First-principles data

Task: estimate the HSE06 result for Hf₂CoNiSi₄ [No. 6].
Answer: theoretical bandgap energy 0.00 eV